At the PBEsol ΔSCF on r²SCAN+rVV10 geometries level, a surface Ru atom (bonded to 6 Al and 4 Ru, and to N of the adsorbate; 0.2 Å above the adsorbate-free surface's top heavy atom; one of 2 alike) beside intact adsorbed SiMe2(NMe2)2 on clean RuAl(110) (coverage 1.00 per nm²) (remark: its lab check passed, but had no case like this) shows a core-level Ru 3d5/2 binding-energy shift (relative to the substrate's own line) of 0.16 eV.